Task: estimate the r²SCAN result for an O atom (neighbours Ga at 1.83 Å (which has 5 O), Ga at 1.86 Å (4 O), Zn at 2.06 Å (5 O)) in amorphous In-Ga-Zn-O (In:Ga:Zn = 1:4:1) (non-defective cell, melt-quench realization 1) (remark: not checked against measurements; a learned potential made the glass).
Answer: initial-state O 1s binding-energy shift (relative to its element's mean in the defect-free film) -0.30 eV

Task: estimate the HSE result for an O vacancy near the interface of amorphous Al2O3 on amorphous InGa3Zn2O8 (1.9 Å into the amorphous Al2O3 from interface 1, at a site bonded to 2 Al + 1 Ga) (remark: one site in one model; one charge is only metastable; a nearby site is lower; a lower state of another sort isn't counted; a lower structure may be missing; this method missed its lab check; includes rebonding).
Answer: vertical level above valence band of amorphous InGa3Zn2O8 (charge +1 to +2) 1.61 eV, relaxation energy after the vertical transition (charge +1 to +2) 1.87 eV and mass-weighted displacement ΔQ between the charge states (+2/+1) 8.2 amu^½ Å

Task: estimate the rev-vdW-DF2 result for the reaction SiCl4* → SiCl3* + Cl* on Si-terminated hexagonal MoSi2(10-11) (remark: not checked against measurements).
Answer: reaction energy (each species adsorbed separately) -0.81 eV

Task: estimate the r²SCAN result for La on Si's site in α-Si3N4 [P31c] (on the 6c site with 4 N neighbours at a mean 1.74 Å) (remark: this charge state isn't settled).
Answer: distance from the La atom to its nearest neighbour, N (charge -1) 2.33 Å, displacement of the La atom from the lattice site (charge -1) 2.22 Å, distance from the La atom to its nearest neighbour, N (charge -2) 2.41 Å and displacement of the La atom from the lattice site (charge -2) 2.26 Å

Q: What does transition-state theory on optB88-vdW//r²SCAN+rVV10 give for the reaction [C4H9O3P]H* + HfCp(NMe2)3 → [C4H9O3P]Hf(C5H5)(NMe2)2* + HNMe2 (HfCp(NMe2)3 = (cyclopentadienyl)tris(dimethylamido)hafnium) at a full inhibitor layer of butylphosphonic acid (bound by BuPO3H2 + OH* → PC4H10O3* + H2O; 3.4 per nm²), less one molecule per cell, on a-SiO2 slab with 4.1 surface OH per nm² (supercell area 1.45 nm², p_gas = 10 Pa) (remark: not checked against measurements; an upper limit; one patch of a glass that a learned potential made; the slab has a lower form; with estimated vibrations)?
A: The log10 of the reaction probability per collision (250 °C) is 0.0.

Task: estimate the ωB97M(2)//PBE0-D3(BJ) result for the gas-phase reaction RuCl → Ru + Cl (remark: not checked against measurements; spin-orbit coupling is treated only roughly).
Answer: bond dissociation enthalpy at 298 K 348.9 kJ/mol

Task: estimate the transition-state theory on r²SCAN-D4//PBE0-D3(BJ) result for the gas-phase reaction SiMe2Cl2 + HF → SiMe2FCl + HCl (remark: not checked against measurements; the barrier from the reactants' complex may be much higher).
Answer: log10 of the rate per molecule in s⁻¹ under 100 Pa of the co-reactant (200 °C) -8.4, log10 of the rate per molecule in s⁻¹ under 100 Pa of the co-reactant (300 °C) -6.4 and log10 of the rate per molecule in s⁻¹ under 100 Pa of the co-reactant (400 °C) -5.1

Task: estimate the harmonic transition-state theory on RPBE//rev-vdW-DF2 result for BC* → B* + C* on the Mo(321) surface (remark: only an estimate, as no saddle converged).
Answer: log10 of the forward rate constant in s⁻¹ (200 °C) 3.7, log10 of the forward rate constant in s⁻¹ (300 °C) 5.3, log10 of the forward rate constant in s⁻¹ (400 °C) 6.5 and log10 of the backward rate constant in s⁻¹ (300 °C, per site at unit coverages) 9.7

Task: estimate the r²SCAN result for an O atom (bonded to 2 In and 2 Zn; 3.59 Å from the defect) at an O vacancy holding one H (charge +1; as H on metal; the missing O was bonded to 1 In and 3 Zn; nearest metals Zn at 1.9 Å, Zn at 2.3 Å, In at 2.6 Å, Zn at 2.9 Å and Ga at 3.2 Å) in a-InGaZnO4 cooled at a rate of 270 × 10¹² K/s (remark: such values missed their lab check; a learned potential made the glass; includes a lasting rearrangement of the glass).
Answer: quadrupole coupling C_Q of ¹⁷O -1.95 MHz and field-gradient asymmetry η 0.39

Task: estimate the transition-state theory on rev-vdW-DF2//r²SCAN+rVV10 result for 1,2,4-triazole adsorbed on clean (110) facet of W (supercell area 1.13 nm², p_gas = 10 Pa) (remark: this method missed its lab check on desorption).
Answer: log10 of the equilibrium fractional coverage by the intact molecule, ignoring reactions (250 °C) 0.0

Task: estimate the r²SCAN+rVV10 with HSE06 band edges result for Fe_Zn in zinc telluride [F-43m, cubic] (optimal growth conditions for doping, Fe at 0 eV and Zn at -0.87 eV on a chemical-potential scale where the pure elements are 0) (remark: not checked against measurements).
Answer: formation energy with Fermi level at valence band top (charge +1) 0.09 eV, formation energy with Fermi level at valence band top (charge 0) 0.43 eV, formation energy with Fermi level at valence band top (charge -1) 1.95 eV, formation energy with Fermi level at valence band top (charge -2) 5.05 eV and formation energy with Fermi level in mid gap 0.43 eV

Task: estimate the rev-vdW-DF2 result for an ordered monolayer of the phosphonic acid C11H26NO3P (R-PO(OH)2 → RPO3H* + ½ H2, R = 11-aminoundecyl) on bare Ru(0001) (3.17 molecules per nm², 1 per cell) (remark: not checked against measurements).
Answer: reaction energy per molecule (from the uncoated surface and the gas, negative if favourable) -2.91 eV, reaction energy per area (from the uncoated surface and the gas, negative if favourable) -9.2 eV/nm² and work function of the uncoated surface 5.34 eV

Q: What does harmonic transition-state theory on RPBE//rev-vdW-DF2 give for cyclo[C(CH)CCCHCH]* isomerization to CHCCHCHCC* over Si-terminated IrSi(011) (indexed with b < a < c) (remark: the barrier may be too low, as DFT didn't follow the whole path)?
A: The log10 of the forward rate constant in s⁻¹ (200 °C) is -4.7, the log10 of the forward rate constant in s⁻¹ (300 °C) is -1.4, the log10 of the forward rate constant in s⁻¹ (400 °C) is 0.8 and the log10 of the backward rate constant in s⁻¹ (300 °C) is 9.4.

Q: What does scalar-relativistic r²SCAN give for an isolated pair of neutral Zr and Re atoms (lowest electronic state found, relative to the separate atoms) (remark: not checked against measurements)?
A: The interaction energy (0.35 Å apart) is 10091.6 eV, the interaction energy (0.4 Å apart) is 6929.8 eV, the interaction energy (0.45 Å apart) is 4862.9 eV, the interaction energy (0.5 Å apart) is 3431.3 eV, the interaction energy (0.6 Å apart) is 1811.7 eV and the interaction energy (0.7 Å apart) is 1034.6 eV.

Task: estimate the GGA-PBEsol result for the bcc W(110) metal-to-metal contact with an interfacial layer of melt-quenched TaN, ca. 5 Å thick (3 small samples computed, value for the lowest in energy, bottom layer written first and top layer last, close-packed atomic rows parallel) (remark: the same calculation in r2SCAN missed its lab check; a learned potential made the glass; the film has reacted with the leads).
Answer: rigid work of separation (at the weakest rigid cut) 4.72 J/m², relaxed work of separation (at the weakest rigid cut) 3.20 J/m², rigid work of separation (between the lower W and the TaN) 5.66 J/m² and rigid work of separation (between the TaN and the upper W) 6.49 J/m²

Task: estimate the rev-vdW-DF2//r²SCAN+rVV10 result for the reaction Al(HCOO)2* + HCOOH(g) → Al(HCOO)3* + H* (on O) at a top Al atom (originally bonded to 3 O) on bare amorphous Al2O3 surface (periodic surface cell, 1.11 nm² in area) (remark: not checked against measurements; one patch of a glass that a learned potential made).
Answer: reaction energy of the ligand's uptake -1.27 eV

Q: What does HSE06 on r²SCAN geometries give for an O atom (bonded to 4 Zn; 3.55 Å from the defect) at interstitial H (charge +1; as a hydroxyl; nearest metals Zn at 2.4 Å, Zn at 2.6 Å, Zn at 2.6 Å, Zn at 3.0 Å and Ga at 3.0 Å) in amorphous gallium zinc oxide with an atomic Ga:Zn ratio of 1:5 (remark: such values missed their lab check; a learned potential made the glass)?
A: The quadrupole coupling C_Q of ¹⁷O is 3.62 MHz.

Task: estimate the r²SCAN + T-matrix and Boltzmann transport result for Mg on Ge's site in zinc-blende GeSi [F-43m] (ordered model, charge -2, no free-carrier scattering, 1e20 defects/cm³) (remark: this method missed its lab check on dopants that give free carriers; the change in the bonds probably reaches beyond the atoms calculated; the real, disordered material conducts heat much less well).
Answer: mean phonon-defect scattering rate from the mass change alone (0.5 THz) 0.0042 ns⁻¹, mean phonon-defect scattering rate from the mass change alone (1 THz) 0.068 ns⁻¹, mean phonon-defect scattering rate from the mass change alone (1.5 THz) 0.35 ns⁻¹, mean phonon-defect scattering rate from the mass change alone (2 THz) 1.2 ns⁻¹, mean phonon-defect scattering rate from the mass change alone (3 THz) 11 ns⁻¹ and mean phonon-defect scattering rate from the mass change alone (4 THz) 45 ns⁻¹

Q: What does transition-state theory on optB88-vdW//r²SCAN+rVV10 give for H2 adsorbed on amorphous WO3 with 4.1 OH per nm² (a model of tungsten's native oxide), carrying the product of Mo(CO)6 → Mo(CO)5* + CO (supercell area 1.46 nm², p_gas = 10 Pa) (remark: not checked against measurements; one patch of a glass that a learned potential made; the precursor's own reaction is doubtful)?
A: The log10 of the equilibrium fractional coverage by the intact molecule, ignoring reactions (250 °C) is -7.1.

Q: What does ωB97M-V/SMD//B3LYP-D4 give for the first transition state in the aqueous cleavage of the Ge-Ge bond of Ge(GeH3)(OH)2-GeH3 (a cluster model of germanium) by water (helped by NH3) (3 further explicit waters, etchant at 1 mol/L, associative path; at this point: Ge-O forms and H transfer)?
A: The Ge-Ge Wiberg bond order (bond to the leaving group) is 0.93, the intrinsic atomic orbital charge on the central Ge is 0.92 e, the intrinsic atomic orbital charge on the leaving Ge is 0.24 e and the Ge-O Wiberg bond order (forming bond) is 0.33.

Q: What does ωB97X-D3(BJ) give for gaseous C(OH)2⁻ (doublet, in loosely held pieces, anion of: dihydroxocarbon)?
A: The Hirshfeld charge on the C atom is -0.12 e and the Hirshfeld spin population on the C atom is 0.59.

Q: What does r²SCAN with HSE06 band edges + a hydrogenic model with r²SCAN's band mass give for K_i in wurtzite zinc oxide [P63mc, hexagonal] (best-case growth conditions for incorporation, μ_K = -0.62 eV with the elemental standard state as zero) (remark: a lower state may be missing; not checked against measurements)?
A: The formation energy with Fermi level at valence band top (charge 0) is 3.69 eV.

Task: estimate the transition-state theory on r²SCAN-D4//PBE0-D3(BJ) result for the gas-phase reaction TeH(NEtMe) → TeH(NHMe) + C2H4 (remark: not checked against measurements).
Answer: log10 of the high-pressure rate constant in s⁻¹ (200 °C) -12.6, log10 of the high-pressure rate constant in s⁻¹ (300 °C) -8.0 and log10 of the high-pressure rate constant in s⁻¹ (400 °C) -4.8

Task: estimate the r²SCAN result for ruthenium-electrode stack, Ru(0001)/a-HfO2/Ru(0001), with one oxygen vacancy (in a-HfO2, 5.5 Å from the outermost atomic plane of the electrode at interface 1, coordinated by 3 Hf, 10.5×10¹³ cm⁻²) (remark: one site in one model; the defect moves or rebonds away from this site; includes another atom's leaving its site).
Answer: charge state at the electrode's Fermi level 2 e, number of Bader electrons that the electrode gains from the defect 0.78 and shortest distance across the vacancy, Hf-Hf 3.63 Å

Q: What does RPBE on r²SCAN+rVV10 geometries give for single Ta adatom on a free-standing pristine 1H-WS2 monolayer (remark: not checked against measurements; a trap on the path costs more to leave; assumes that the spin changes freely)?
A: The barrier to pass through the sheet from where it lands is 2.37 eV.

Q: What does r²SCAN+rVV10//rev-vdW-DF2 give for the step in which adsorbed AlH(CH3)2F and adsorbed TaF4 react to give adsorbed Al(CH3)2F and adsorbed TaHF4 on Al-terminated Al3Ta(110) (remark: this method puts whole depositions too far uphill)?
A: The reaction energy (each species adsorbed separately) is -0.27 eV.

Q: What does r²SCAN give for an O atom (bonded to 1 In and 2 Ga; 3.39 Å from the defect) at an O vacancy holding one H (charge -1; as H on metal; the missing O was bonded to 2 In, 1 Ga and 1 Zn; nearest metals Ga at 1.8 Å, In at 1.9 Å, Zn at 2.6 Å, In at 3.0 Å and Ga at 3.6 Å) in amorphous In-Ga-Zn-O (In:Ga:Zn = 1:3:2) (remark: not checked against measurements; a learned potential made the glass; it may ionize in a larger cell; metals trap two of the electrons, and in HSE06 such forms are almost never as stable as charge +1; without the cell's charged background, about 0.2 eV higher per unit of positive charge; with the core hole its sign may differ)?
A: The initial-state O 1s binding-energy shift (relative to its element's mean in the defect-free film) is -0.23 eV and the initial-state O 1s binding-energy shift (relative to the same atom without the defect) is -0.01 eV.

Q: What does r²SCAN with HSE06 band edges give for Cr_Cd in zinc-blende cadmium sulfide (remark: this method missed its lab check on levels)?
A: The zero phonon line (hole capture at charge 0) is 1.22 eV, the relaxation energy (hole capture at charge 0) is 0.40 eV, the mean phonon energy (hole capture at charge 0) is 28 meV, the lower bound on the Huang Rhys factor (hole capture at charge 0) is 14.2, the classical barrier to nonradiative capture (hole capture at charge 0) is 0.41 eV and the emission width at 300 K (hole capture at charge 0) is 0.36 eV.

Q: What does HSE give for La_Hf in monoclinic hafnium oxide [P21/c, monoclinic] (net magnetization 3 μB (q = +2), 2 μB (q = +1)) (remark: the same atoms are lower as another defect; the host also self-traps holes; such energies were too low in their lab check)?
A: The vertical photoionization energy (hole release from charge +2) is 1.49 eV.

Q: What does ωB97X-D3(BJ) give for gaseous Ta(OEt)5⁻ (doublet, anion of: pentaethoxotantalum) (remark: the ion is at best metastable)?
A: The Hirshfeld charge on the Ta atom is 0.69 e, the least positive Hirshfeld charge on one ethoxo ligand is -0.38 e, the most positive Hirshfeld charge on one ethoxo ligand is -0.29 e, the Hirshfeld spin population on the Ta atom is 0.78, the lowest Hirshfeld spin population on one ethoxo ligand is 0.01 and the highest Hirshfeld spin population on one ethoxo ligand is 0.06.

Q: What does scalar-relativistic CCSD(T) give for a two-atom system of uncharged H and Ti in free space (spin treatment: unrestricted, state: lowest found) (remark: less sure, as one determinant describes the pair poorly; unlike r2SCAN's)?
A: The net number of unpaired spins (1.3 Å apart) is 1.

Task: estimate the HSE06 on r²SCAN geometries result for S_N at an a-type edge threading dislocation in gallium nitride [P63mc, hexagonal] (Burgers vector 1/3⟨11-20⟩, line along [0001], glide plane (1-100), core structure: 5/7 ring, one defect per 10.4 Å of line) (remark: the same calculation in r2SCAN missed its lab check in Si).
Answer: binding energy to the dislocation (positive if they attract, charge +1) 1.70 eV